DFT results

Calculations on TiHf2S2Se4 in P3m1 (at 0.5 GPa) with rVV10 yield a bulk modulus K of 41 GPa.

With PBEsol, we obtain for the Fe-Ga-Al compound FeGaAl in Pmmm a unit cell dimension a of 2.660 angstrom, a b of 4.039 angstrom, a cell length c of 4.080 angstrom, a volumetric mass density of 5.778 g/cm³ and a ⟨dNN⟩ of 2.424 angstrom.